Calculated properties

HSE06 gives Ca2Si3O8 (C2/m) (+1% biaxial strain in the (001) plane) a volume per atom of 10.5 Å3/atom. BEEF-vdW predicts that CdNi6Ta (P4/mmm) (-1% biaxial strain in the (001) plane) has a volume per atom of 12.8 Å3/atom.